Simulation summary

| Crystal | Case | Method | Remark | Result |
|---|---|---|---|---|
| amorphous indium-zinc oxide (1:3 In:Zn) | O atom (bonded to 1 In and 3 Zn; 3.22 Å from the defect) at an O vacancy holding two H (charge 0; as two H on metals; the missing O was bonded to 1 In and 3 Zn; nearest metals Zn at 1.9 Å, Zn at 2.1 Å, Zn at 2.2 Å, In at 2.3 Å and Zn at 3.0 Å) | r2SCAN meta-GGA | such values missed their lab check; a learned potential made the glass | NQCC C_Q for ¹⁷O -0.84 MHz; η (EFG) 0.51 |
| amorphous indium-zinc oxide (1:1 In:Zn) | O atom (bonded to 4 In at 2.14 to 2.60 Å), defect-free, melt-quenched sample 1 | LAK on r²SCAN geometries | such values missed their lab check; a learned potential made the glass | NQCC C_Q for ¹⁷O -2.35 MHz |
| amorphous In-Ga-Zn oxide (In:Ga:Zn = 2:1:1) | O atom (bonded to 3 In and 1 Ga; 2.91 Å from the defect) at interstitial H (charge -1; as a hydroxyl; nearest metals Ga at 2.4 Å, Ga at 2.7 Å, In at 2.7 Å, Ga at 2.8 Å and Ga at 3.1 Å) | LAK on r²SCAN geometries | such values missed their lab check; a learned potential made the glass; the structure isn't a minimum in HSE06; it may ionize in a larger cell; metals trap two of the electrons, and in HSE06 such forms are almost never as stable as charge +1 | NQCC C_Q for ¹⁷O 2.38 MHz |
| amorphous phase of In-Ga-Zn-O with 1:3:2 cation stoichiometry | O atom (bonded to 1 In and 2 Ga; 4.00 Å from the defect) at interstitial H (charge -1; as H on metal; nearest metals In at 1.7 Å, Zn at 1.9 Å, Ga at 2.3 Å, Ga at 2.9 Å and In at 3.3 Å) | r2SCAN meta-GGA | such values missed their lab check; a learned potential made the glass; usually not the lowest form at this charge | NQCC C_Q for ¹⁷O 4.85 MHz; η (EFG) 0.34 |
| amorphous phase of In-Ga-Zn-O with 4:2:3 cation stoichiometry | O atom (bonded to 1 In and 2 Ga; 3.68 Å from the defect) at an O vacancy (charge +2; the missing O was bonded to 3 In; nearest metals In at 2.3 Å, In at 2.4 Å, In at 2.7 Å, Ga at 3.0 Å and Zn at 3.1 Å) | LAK on r²SCAN geometries | such values missed their lab check; a learned potential made the glass; includes a lasting rearrangement of the glass | NQCC C_Q for ¹⁷O 3.55 MHz |
| amorphous In2O3 | O atom (bonded to 3 In; 2.95 Å from the defect) at an O vacancy holding one H (charge +1; as H on metal; the missing O was bonded to 4 In; nearest metals In at 1.8 Å, In at 2.6 Å, In at 2.6 Å, In at 3.6 Å and In at 3.6 Å) | r2SCAN meta-GGA | such values missed their lab check; a learned potential made the glass; includes a lasting rearrangement of the glass | NQCC C_Q for ¹⁷O 5.34 MHz; η (EFG) 0.53 |
| amorphous phase of In-Ga-Zn-O with 1:1:4 cation stoichiometry | O atom (bonded to 2 In and 2 Zn at 2.02 to 2.26 Å), defect-free, melt-quenched sample 1 | HSE06 on r²SCAN geometries | such values missed their lab check; a learned potential made the glass | NQCC C_Q for ¹⁷O 4.28 MHz |
| underdense amorphous InGaZnO4 of density 5.53 g/cm³ | O atom (bonded to 1 In, 1 Ga and 2 Zn; 2.64 Å from the defect) at an O vacancy holding one H (charge +1; as H on metal; the missing O was bonded to 1 Ga and 3 Zn; nearest metals Ga at 1.9 Å, Zn at 2.1 Å, Zn at 2.7 Å, Zn at 3.3 Å and Zn at 3.4 Å) | r2SCAN meta-GGA | such values missed their lab check; a learned potential made the glass | NQCC C_Q for ¹⁷O 1.70 MHz; η (EFG) 0.56 |
| amorphous indium-gallium oxide (2:1 In:Ga) | O atom (bonded to 1 In and 2 Ga; to 1 In and 3 Ga without the defect; 1.83 Å from the defect) at an O vacancy (charge +2; the missing O was bonded to 1 In and 2 Ga; nearest metals Ga at 2.1 Å, In at 2.4 Å, Ga at 2.6 Å, In at 3.3 Å and In at 3.3 Å) | HSE06 on r²SCAN geometries | such values missed their lab check; a learned potential made the glass; the sign means little, as η is near 1 | NQCC C_Q for ¹⁷O 4.14 MHz |
| amorphous phase of In-Ga-Zn-O with 1:1:2 cation stoichiometry | O atom (bonded to 1 Ga and 2 Zn; to 1 In, 1 Ga and 2 Zn without the defect; 3.22 Å from the defect) at an O vacancy (charge 0; the missing O was bonded to 3 In and 1 Zn; nearest metals In at 1.8 Å, Zn at 1.8 Å, In at 2.2 Å, In at 2.9 Å and Zn at 3.7 Å) | r2SCAN meta-GGA | such values missed their lab check; a learned potential made the glass | NQCC C_Q for ¹⁷O 3.28 MHz; η (EFG) 0.67 |
| amorphous phase of In-Ga-Zn-O with 2:2:1 cation stoichiometry | O atom (bonded to 1 In and 2 Ga at 1.84 to 2.17 Å), defect-free, melt-quenched sample 7 | LAK on r²SCAN geometries | such values missed their lab check; a learned potential made the glass | NQCC C_Q for ¹⁷O 4.95 MHz |
| amorphous indium-gallium oxide (1:1 In:Ga) | O atom (bonded to 4 In; 2.51 Å from the defect) at an O vacancy holding one H (charge -1; as H on metal; the missing O was bonded to 4 In; nearest metals In at 2.1 Å, In at 2.3 Å, In at 2.3 Å, In at 2.6 Å and Ga at 3.1 Å) | HSE06 on r²SCAN geometries | such values missed their lab check; a learned potential made the glass; it may ionize in a larger cell; metals trap two of the electrons, and in HSE06 such forms are almost never as stable as charge +1 | NQCC C_Q for ¹⁷O -3.18 MHz |
| amorphous In-Ga-Zn oxide (In:Ga:Zn = 1:2:1) | O atom (neighbours Zn at 1.93 Å (which has 4 O), Ga at 1.96 Å (4 O), In at 2.14 Å (5 O), In at 2.58 Å (6 O); 2.04 Å from the defect) at an O vacancy holding one H (charge -1; as H on metal; the missing O was bonded to 1 In, 2 Ga and 1 Zn; nearest metals Ga at 1.8 Å, In at 2.0 Å, In at 2.2 Å, Zn at 2.5 Å and In at 3.2 Å) | HSE06 on r²SCAN geometries | such values missed their lab check; a learned potential made the glass; the structure isn't a minimum in HSE06; metals trap two of the electrons, and in HSE06 such forms are almost never as stable as charge +1 | NQCC C_Q for ¹⁷O 3.74 MHz; η (EFG) 0.60 |
| amorphous phase of In-Ga-Zn-O with 5:1:6 cation stoichiometry | O atom (bonded to 1 In and 3 Zn; 3.54 Å from the defect) at an O vacancy (charge +2; the missing O was bonded to 2 In and 1 Zn; nearest metals Zn at 2.1 Å, In at 2.4 Å, In at 2.4 Å, Zn at 3.0 Å and In at 3.3 Å) | LAK on r²SCAN geometries | such values missed their lab check; a learned potential made the glass; includes a lasting rearrangement of the glass; the sign means little, as η is near 1 | NQCC C_Q for ¹⁷O -2.13 MHz |
| amorphous In-Ga-Zn oxide (In:Ga:Zn = 3:1:2) | O atom (bonded to 3 In and 1 Zn; 3.29 Å from the defect) at interstitial H (charge +1; as a hydroxyl; nearest metals Zn at 2.4 Å, In at 2.7 Å, In at 2.7 Å, In at 2.7 Å and Ga at 3.4 Å) | HSE06 on r²SCAN geometries | such values missed their lab check; a learned potential made the glass | NQCC C_Q for ¹⁷O 3.71 MHz |
| amorphous phase of In-Ga-Zn-O with 10:1:1 cation stoichiometry | O atom (bonded to 3 In at 2.06 to 2.10 Å), defect-free, melt-quenched sample 1 | LAK on r²SCAN geometries | such values missed their lab check; a learned potential made the glass | NQCC C_Q for ¹⁷O 5.16 MHz |